{"compound": "orthorhombic TaNb2W4Mo", "space_group": "No. 47", "system": "Mo_Ta^× center, periodic cell with 32 atoms", "method": "DFT (LDA)", "density of states within about 0.4 eV of the Fermi level [states/eV per atom]": 0.515}
{"compound": "tetragonal YZn6Ga2", "space_group": "No. 123", "system": "La_Y center, 1 of 4 replaced", "method": "DFT-HSE06", "density of states within about 0.4 eV of the Fermi level [states/eV per atom]": 0.208}
{"compound": "monoclinic NbCo5", "space_group": "No. 15", "system": "Ni_Co center (next to 10 Co and 2 Nb), 1 of 30 replaced", "method": "DFT-PBEsol", "density of states within about 0.4 eV of the Fermi level [states/eV per atom]": 1.239, "spin polarisation near the Fermi level [%]": -34.15, "net spin moment of the cell [μB]": 29.88, "largest spin moment on one atom [μB]": 1.159}
{"compound": "hexagonal Hf2Ge", "space_group": "No. 189", "system": "Zr_Hf center (11-fold site), 1 of 18 replaced", "method": "DFT-HSE06", "density of states within about 0.4 eV of the Fermi level [states/eV per atom]": 0.350}
{"compound": "cubic AgCu4In", "space_group": "No. 216", "system": "Ag_Cu^× center, periodic cell with 24 atoms", "method": "DFT-HSE06", "density of states within about 0.4 eV of the Fermi level [states/eV per atom]": 0.279}
{"compound": "monoclinic SnGe4C", "space_group": "No. 8", "system": "In_Ge center (next to 1 C), dopant: In, 12.5%", "method": "rev-vdW-DF2", "density of states within about 0.4 eV of the Fermi level [states/eV per atom]": 0.186}
{"compound": "orthorhombic HfTiNi", "space_group": "No. 62", "method": "r2SCAN+rVV10", "density of states within about 0.4 eV of the Fermi level [states/eV per atom]": 0.816}
{"compound": "tetragonal Sc2Rh5GaB2", "space_group": "No. 127", "method": "optB86b-vdW", "density of states within about 0.4 eV of the Fermi level [states/eV per atom]": 0.311}
{"compound": "hexagonal Sc6PtSe2", "space_group": "No. 189", "method": "DFT-HSE06", "density of states within about 0.4 eV of the Fermi level [states/eV per atom]": 0.734}
{"compound": "CoPtSe4", "system": "neutral Co vacancy in a sheet, 36-atom cell", "method": "rev-vdW-DF2", "density of states within about 0.4 eV of the Fermi level [states/eV per atom]": 0.566}
{"compound": "tetragonal Zr2GaSb3", "space_group": "No. 115", "system": "Pb_Ga center, 1 of 4 replaced", "method": "DFT-PBEsol", "density of states within about 0.4 eV of the Fermi level [states/eV per atom]": 0.365}
{"compound": "cubic Ag7Sn", "space_group": "No. 225", "system": "Ge_Sn center, 1 of 4 replaced", "method": "optB86b-vdW", "remark": "doubtful", "density of states within about 0.4 eV of the Fermi level [states/eV per atom]": 0.302}
{"compound": "orthorhombic HfZr11Al12", "space_group": "No. 44", "method": "DFT-r2SCAN", "density of states within about 0.4 eV of the Fermi level [states/eV per atom]": 0.702}
{"compound": "hexagonal Ti10Al3Sb3", "space_group": "No. 189", "system": "Sb_Al^× center, periodic cell with 32 atoms", "method": "r2SCAN+SOC", "density of states within about 0.4 eV of the Fermi level [states/eV per atom]": 0.792}
{"compound": "FeIr9Rh2", "space_group": "P4/mmm", "method": "DFT-PBEsol", "density of states within about 0.4 eV of the Fermi level [states/eV per atom]": 1.098, "spin polarisation near the Fermi level [%]": 6.47, "largest spin moment on one atom [μB]": 2.062}
{"compound": "tetragonal Ti3CuZn2", "space_group": "No. 123", "system": "Cu_Zn^× center, periodic cell with 24 atoms", "method": "DFT-r2SCAN", "density of states within about 0.4 eV of the Fermi level [states/eV per atom]": 1.106}
{"compound": "trigonal FeAg3C6N6", "space_group": "No. 162", "method": "DFT-r2SCAN", "density of states within about 0.4 eV of the Fermi level [states/eV per atom]": 0.309, "spin polarisation near the Fermi level [%]": -67.14, "largest spin moment on one atom [μB]": 0.840}
{"compound": "Zr3AuN", "space_group": "Pm-3m", "method": "DFT-PBEsol", "density of states within about 0.4 eV of the Fermi level [states/eV per atom]": 0.695, "shear modulus (Hill average) [GPa]": 78.13, "Young's modulus (Hill average) [GPa]": 203.8, "elastic constant C11 [GPa]": 322.2, "elastic constant C12 [GPa]": 99.05, "elastic constant C44 [GPa]": 61.35}
{"compound": "TaMnCo2", "space_group": "Fm-3m", "system": "neutral Ta vacancy, 32-atom cell", "method": "r2SCAN+rVV10", "density of states within about 0.4 eV of the Fermi level [states/eV per atom]": 0.495, "spin polarisation near the Fermi level [%]": 48.68, "net spin moment of the cell [μB]": 43.7, "largest spin moment on one atom [μB]": 3.563}
{"compound": "trigonal GdH3", "space_group": "No. 165", "method": "DFT-HSE06", "density of states within about 0.4 eV of the Fermi level [states/eV per atom]": 0.006, "largest spin moment on one atom [μB]": 6.901}
{"compound": "tetragonal V5RuGa2", "space_group": "No. 115", "system": "Ga_V^× center (site 1 of 2), periodic cell with 32 atoms", "method": "DFT-HSE06", "density of states within about 0.4 eV of the Fermi level [states/eV per atom]": 0.513}
{"compound": "D022 NbAl3", "space_group": "I4/mmm", "system": "As substituting for Nb, 20% As", "method": "vdW-DF3-opt1", "density of states within about 0.4 eV of the Fermi level [states/eV per atom]": 0.261}
{"compound": "tetragonal NbPd6Zn", "space_group": "No. 123", "method": "MS1", "density of states within about 0.4 eV of the Fermi level [states/eV per atom]": 0.500}
{"compound": "monoclinic TaWSSe3", "space_group": "No. 8", "system": "Br_Se center (site 1 of 6), 1 of 12 replaced", "method": "rVV10", "density of states within about 0.4 eV of the Fermi level [states/eV per atom]": 0.277}
{"compound": "Ba2Ga2SnGeSb6", "space_group": "Pm", "method": "DFT-PBEsol", "density of states within about 0.4 eV of the Fermi level [states/eV per atom]": 0.257, "energy of mixing from BaGaSnSb3 and BaGaGeSb3 in the P21/m structure [meV/atom]": 0.690}
{"compound": "Au5Cu3", "space_group": "Cmmm", "method": "rev-vdW-DF2", "density of states within about 0.4 eV of the Fermi level [states/eV per atom]": 0.303}
{"compound": "tetragonal Ti4IrAu", "space_group": "No. 123", "system": "Pt_Ir center, 1 of 4 replaced", "method": "optPBE-vdW", "density of states within about 0.4 eV of the Fermi level [states/eV per atom]": 0.712}
{"compound": "WMo2AlN4", "space_group": "P3m1", "method": "DFT-PBEsol", "density of states within about 0.4 eV of the Fermi level [states/eV per atom]": 0.562}
{"compound": "hexagonal InAl2C", "space_group": "No. 194", "system": "Pb_In center, 1 of 8 replaced", "method": "DFT-HSE06", "density of states within about 0.4 eV of the Fermi level [states/eV per atom]": 0.136}
{"compound": "rhombohedral Sc2PBi", "space_group": "No. 166", "method": "r2SCAN+D3(BJ)-ATM", "density of states within about 0.4 eV of the Fermi level [states/eV per atom]": 0.331}
{"compound": "cubic TiWMn4", "space_group": "No. 216", "system": "Mg_Ti center, 1 of 4 replaced", "method": "HISS", "density of states within about 0.4 eV of the Fermi level [states/eV per atom]": 0.653}
{"compound": "tetragonal Nb5Ru3", "space_group": "No. 123", "system": "Vac_Nb^× center (site 3 of 3), periodic cell with 32 atoms", "method": "DFT-r2SCAN", "density of states within about 0.4 eV of the Fermi level [states/eV per atom]": 0.954}